Calculated properties

Formula	Symmetry	Case	experiment	Theory	Remark	IP [eV]
(11-20)-oriented Be2BiI surface	P3m1, No. 156	slab thickness = 6.2 Å	-	DFT-PBE	doubtful: the cells may differ in a second way, such as a distortion that only some of them made, so their differences needn't come from the stated change	4.15
YAlO3	R-3c	(11-20) surface, 10.5 Å film	-	DFT-PBEsol	-	6.59
MgO (magnesia)	Fm-3m, No. 225	(110)-oriented surface, slab thickness = 10.5 Å	MgO (Fm-3m): ionisation energy = 6.7 eV (MIES)	DFT-HSE06	-	5.53
(100)-oriented InGa2N3 surface	Cmc2_1, No. 36	slab thickness = 9.9 Å	-	PW91	-	6.19
(0001)-oriented β-silicon nitride surface	-	slab thickness = 7.3 Å	-	HSE06@PBE	-	6.63
SnS2	I-42d	(110) surface, 12.2 Å film	SnS2 (P-3m1): ionisation energy = 6.44 eV (single crystal, 300 K, slight surface contamination, possible band bending, XPS)	DFT-PBEsol	-	6.48
(11-20)-oriented Al2AsSb surface	P3m1, No. 156	slab thickness = 8.4 Å	-	DFT-PBEsol	-	5.20
WMoS4	-	neutral sulfur on the tungsten site in a sheet, simulation box of 36 atoms	-	DFT-PBE	-	5.46